[rev-vdW-DF2] α-cristobalite SiO2(101) with 4.9 Si-CH3 per nm², band of the antisymmetric C-H stretch of CH3 bonded to Si (16 modes per cell), 1.6 nm² cell: avg. bond length (stretching bonds) = 1.101 Å
[GGA-PBEsol] Si(001)-(2×1):H surface, band of the Ge-B stretch of BH2 bonded to two Ge (mixed with the skeletal bend at Ge bonded to B, Ge and two Si; the lower in wavenumber of 2 such; one mode per cell) at the reacting site after the step BH3(g) + H* → BH2* + H2(g) (at a surface Ge atom next to Ge), 2.4 nm² cell (remark: the product may have lower forms): avg. bond length (stretching bonds) = 2.163 Å